PBEsol gives the V_As[0] defect (site 2 of 6) in ordered Ga0.5Al0.5As in Cm (36-site supercell) (remark: doubtful) a net magnetic moment of the simulation cell (spin only) of 0.166 μ_B and a maximum spin magnetic moment on a single atom of 0.011 μ_B.
PBE+D3(BJ) predicts that the In_Sn defect (site 2 of 2) in ordered Zr0.5Ti0.5SnS4 in P3m1 (1 in every 6 substituted) (remark: doubtful: the moment doesn't fit the electron count, so bands are partly filled on this k-mesh) has a net magnetic moment of the simulation cell (spin only) of 0.711 μ_B and a maximum spin magnetic moment on a single atom of 0.069 μ_B.
LDA predicts that the N_O defect in zinc gallate in I41/amd (1 in every 16 substituted) has a net magnetic moment of the simulation cell (spin only) of 1 μ_B and a maximum spin magnetic moment on a single atom of 0.214 μ_B.
PBEsol predicts that the In_Si defect (site 6 of 13) in ordered Ge0.1875Si0.8125 in Cm (1 in every 26 substituted) (remark: doubtful) has a net magnetic moment of the simulation cell (spin only) of 0.015 μ_B and a maximum spin magnetic moment on a single atom of 0.002 μ_B.
LDA predicts that the Pb_In defect (next to 1 In and 3 Te) in ordered In0.75Ga0.25Te0.5Se0.5 in P3m1 (1 in every 12 substituted) (remark: doubtful: the moment doesn't fit the electron count, so bands are partly filled on this k-mesh) has a net magnetic moment of the simulation cell (spin only) of 0.668 μ_B and a maximum spin magnetic moment on a single atom of 0.100 μ_B.
PBE predicts that the V_Zn[0] defect (site 2 of 2) in HgZn2S3 in P63mc (36-site supercell) (remark: doubtful: the moment doesn't fit the electron count, so bands are partly filled on this k-mesh) has a net magnetic moment of the simulation cell (spin only) of 0.749 μ_B and a maximum spin magnetic moment on a single atom of 0.078 μ_B.
PBE gives a neutral Se-on-Pb antisite (site 3 of 3) in Pb5Sn3Se8 in P2/m (32-atom cell) (remark: doubtful) a net magnetic moment of the simulation cell (spin only) of 0.186 μ_B and a maximum spin magnetic moment on a single atom of 0.083 μ_B.
LDA gives the F_i[0] defect in cubic zinc hexafluorozirconate (32-site supercell) a net magnetic moment of the simulation cell (spin only) of 1 μ_B and a maximum spin magnetic moment on a single atom of 0.473 μ_B.
PBEsol predicts that a neutral Fe-on-Al antisite in Bi2FeAlO6 in R3 (40-atom cell) (remark: not the ground state) has a net magnetic moment of the simulation cell (spin only) of 21 μ_B and a maximum spin magnetic moment on a single atom of 3.947 μ_B.
PBEsol gives the N_O defect (site 1 of 4) in ordered Sn0.5Si0.5O2 in P21 (1 in every 16 substituted) a net magnetic moment of the simulation cell (spin only) of 1 μ_B.
PBEsol predicts that Al substituting for Cd in CdCr2Se4 in I41/amd (1 in 4) (remark: doubtful: the moment doesn't fit the electron count, so bands are partly filled on this k-mesh) has a net magnetic moment of the simulation cell (spin only) of 24.22 μ_B and a maximum spin magnetic moment on a single atom of 2.972 μ_B.
LDA predicts that the V_Mg[0] defect in brucite H2MgO2 (45-site supercell) has a net magnetic moment of the simulation cell (spin only) of 2 μ_B and a maximum spin magnetic moment on a single atom of 0.191 μ_B.
r²SCAN predicts that the V_Hf[0] defect (4-fold site) in ordered HfSn0.5Si0.5O4 in I-4m2 (24-site supercell) has a net magnetic moment of the simulation cell (spin only) of 4 μ_B and a maximum spin magnetic moment on a single atom of 0.483 μ_B.
PBEsol predicts that the Br_S defect in Cs2CrS2 in Ibam (25% Br substitution) has a net magnetic moment of the simulation cell (spin only) of 9 μ_B and a maximum spin magnetic moment on a single atom of 3.383 μ_B.
PBEsol predicts that a neutral Ga-on-P antisite (site 2 of 5) in In4GaP5 in Cm (30-atom cell) (remark: doubtful: the moment doesn't fit the electron count, so bands are partly filled on this k-mesh) has a net magnetic moment of the simulation cell (spin only) of 0.667 μ_B and a maximum spin magnetic moment on a single atom of 0.107 μ_B.
r²SCAN predicts that the V_P[0] defect (next to 3 B and 1 Ga) in GaBP2 in R3m (28-site supercell) (remark: doubtful) has a net magnetic moment of the simulation cell (spin only) of 1 μ_B.
SCAN predicts that the N_O defect (site 5 of 5) in silicon dioxide in C2 (6.25% N substitution) has a net magnetic moment of the simulation cell (spin only) of 1 μ_B and a maximum spin magnetic moment on a single atom of 0.595 μ_B.
PBE predicts that a neutral Li interstitial in willemite-II Si3N4 in I-43d (28-atom cell) (remark: doubtful) has a net magnetic moment of the simulation cell (spin only) of 0.110 μ_B and a maximum spin magnetic moment on a single atom of 0.005 μ_B.
r²SCAN gives the Ti_Bi defect in YBi2O4Cl in P4/mmm (1 in every 8 substituted) a net magnetic moment of the simulation cell (spin only) of 1 μ_B and a maximum spin magnetic moment on a single atom of 0.744 μ_B.
PBEsol predicts that a vanadium dopant on a tungsten site in zinc tungstate in F-43m (12.5% V substitution) has a net magnetic moment of the simulation cell (spin only) of 1 μ_B and a maximum spin magnetic moment on a single atom of 0.199 μ_B.
rev-vdW-DF2 gives a neutral B-on-P antisite (site 2 of 2) in BP in P-6m2 (36-atom cell) (remark: doubtful) a net magnetic moment of the simulation cell (spin only) of 0.146 μ_B and a maximum spin magnetic moment on a single atom of 0.020 μ_B.
PBE predicts that the N_O defect (3-fold site) in InAlO3 in Imma (8.33% N substitution) has a net magnetic moment of the simulation cell (spin only) of 1 μ_B and a maximum spin magnetic moment on a single atom of 0.621 μ_B.
vdW-DF gives the Ga_Ge defect (site 2 of 3) in ordered Ge1.5Si1.5N4 in Pm (1 in every 6 substituted) (remark: doubtful: the moment doesn't fit the electron count, so bands are partly filled on this k-mesh) a net magnetic moment of the simulation cell (spin only) of 0.750 μ_B and a maximum spin magnetic moment on a single atom of 0.252 μ_B.
PBEsol predicts that the Ti_Al defect (site 1 of 2) in ordered In0.5Ga0.5AlSe3 in P1 (16.7% Ti substitution) has a net magnetic moment of the simulation cell (spin only) of 1 μ_B and a maximum spin magnetic moment on a single atom of 0.636 μ_B.
PBE predicts that the Fe_Co defect in B20 cobalt monogermanide (1 in every 16 substituted) (remark: doubtful: the moment doesn't fit the electron count, so bands are partly filled on this k-mesh) has a net magnetic moment of the simulation cell (spin only) of 1.961 μ_B and a maximum spin magnetic moment on a single atom of 1.127 μ_B.
PBEsol gives the V_Cu[0] defect in CuAgAl2Se4 in I-4 (32-site supercell) (remark: doubtful: the moment doesn't fit the electron count, so bands are partly filled on this k-mesh) a net magnetic moment of the simulation cell (spin only) of 0.637 μ_B and a maximum spin magnetic moment on a single atom of 0.077 μ_B.
r²SCAN gives the Al_Ge defect in ordered Sn0.5Ge0.5S2 in I41/a (1 in every 10 substituted) (remark: doubtful) a net magnetic moment of the simulation cell (spin only) of 0.489 μ_B and a maximum spin magnetic moment on a single atom of 0.022 μ_B.
LDA predicts that the Ge_Bi defect in Na3BiO4 in P2/c (1 in every 4 substituted) has a net magnetic moment of the simulation cell (spin only) of 1 μ_B and a maximum spin magnetic moment on a single atom of 0.494 μ_B.
revPBE+D3(BJ) predicts that a neutral Ga-on-Se antisite (site 1 of 2) in γ-GaSe in R3m (under +2% of biaxial strain in the (0001) plane, 28-atom cell) has a net magnetic moment of the simulation cell (spin only) of 0.982 μ_B and a maximum spin magnetic moment on a single atom of 0.099 μ_B.
PBE predicts that a neutral Ni vacancy (site 1 of 2) in SbNi2AlO6 in R3 (40-atom cell) has a net magnetic moment of the simulation cell (spin only) of 0.000 μ_B and a maximum spin magnetic moment on a single atom of 1.485 μ_B.
WC predicts that the V_Ga[0] defect in corundum-type gallium(III) oxide (40-site supercell) has a net magnetic moment of the simulation cell (spin only) of 3 μ_B and a maximum spin magnetic moment on a single atom of 0.433 μ_B.
revPBE+D3(BJ) gives the V_Al[0] defect in lithium aluminum disulfide in P3m1 (36-site supercell) a net magnetic moment of the simulation cell (spin only) of 0.999 μ_B and a maximum spin magnetic moment on a single atom of 0.315 μ_B.